Computed values

Compound  Case  Theory  Remark  Result
Si(OH)3-NH2 + H2O reaction in aqueous solution (Si–N cleavage, silicon nitride cluster model)  no further explicit waters, etchant at 1 mol/L, associative path  LC-ωPBE-D3(BJ)/SMD//B3LYP-D4  this method missed its lab check; the change with temperature is unreliable; ωB97M-V's Si-N barriers are far below those from measured etch rates  log10 of the reaction rate per bond in 1/s from the Eyring equation for pure water at 80 °C -1.2; log10 of the reaction rate per bond in 1/s from the Eyring equation for pure water at 160 °C 0.5
aqueous cleavage of the Si-O bond of Si-OH at a corner of the cube Si8O12, whose other corners bear H (a cluster model of SiO2) by HF2⁻  microsolvated by 3 extra waters, 1 mol/L etchant, associative route  r2SCAN-D4/SMD//B3LYP-D4  this method missed its lab check; the change with temperature is unreliable  log10 of the Eyring rate constant per bond (s⁻¹) at 80 °C and 1 M etchant 3.4
the aqueous cleavage of the Si-Si bond of SiF-Si under the dimer of a nine-atom cage cut from Si(100) and capped with H (a cluster model of silicon) by F⁻  3 further explicit waters, etchant at 1 mol/L, associative path  r2SCAN-D4/SMD//B3LYP-D4  this method missed its lab check; the change with temperature is unreliable; rough, as its top isn't a saddle  log10 of the Eyring rate constant per bond (s⁻¹) at 80 °C and 1 M etchant 1.7
aqueous oxidation of the Si-Si bond of SiH3-SiH3 (a cluster model of silicon) by H2SO5  one-step oxidation by 1 molar preassociated etchant with 3 added explicit waters  ωB97M-V/C-PCM//B3LYP-D4  this method missed its lab check; the change with temperature is unreliable  decadic logarithm of the Eyring–Polanyi rate per bond in s⁻¹ at 80 °C with the pre-formed etchant complex at 1 mol dm⁻³ -9.2; decadic logarithm of the Eyring–Polanyi rate per bond in s⁻¹ at 130 °C with the pre-formed etchant complex at 1 mol dm⁻³ -7.4
the aqueous cleavage of the Si-Ge bond of SiH2F-GeH3 (a cluster model of SiGe) by water  3 further explicit waters, in pure water, associative path  r2SCAN-D4/SMD//B3LYP-D4  this method missed its lab check; the change with temperature is unreliable; ωB97M-V's barriers for Ge and SiGe are far above those from measured etch rates  log10 of the reaction rate per bond in 1/s from the Eyring equation for pure water at 80 °C 2.0; log10 of the reaction rate per bond in 1/s from the Eyring equation for pure water at 160 °C 2.7
the aqueous cleavage of the Si-O bond of Si(SiH3)3-OH (a cluster model of silicon) by HF  3 further explicit waters, etchant at 1 mol/L, associative path  PBE0-D3(BJ)/SMD//B3LYP-D4  this method missed its lab check; the change with temperature is unreliable  log10 of the Eyring rate constant per bond (s⁻¹) at 80 °C and 1 M etchant 1.0
the aqueous cleavage of the Si-N bond of Si(NH2)2(OH)-N(SiH3)2 (a cluster model of silicon nitride) by OH⁻  3 further explicit waters, etchant at 1 mol/L, associative path  r2SCAN-D4/SMD//B3LYP-D4  this method missed its lab check; the change with temperature is unreliable; ωB97M-V's Si-N barriers are far below those from measured etch rates  log10 of the Eyring rate constant per bond (s⁻¹) at 80 °C and 1 M etchant 3.8
aqueous cleavage of the Ga-N bond of Ga(OH)2(H2O)-NHGa(OH)2(H2O) (a cluster model of GaN) by H2O2 (keeping its O-O bond)  microsolvated by 3 extra waters, 1 mol/L etchant, metal binds the entering ligand first  r2SCAN-D4/SMD//B3LYP-D4  this method missed its lab check; the change with temperature is unreliable; the metal has fewer neighbors than in many solids, so may react far more easily than its film; the metal may hold too few waters; ωB97M-V's barriers on metals are below measured ones; forms with a further bridge, which can be much lower, were left out  log10 of the Eyring rate constant per bond (s⁻¹) at 80 °C and 1 M etchant 2.6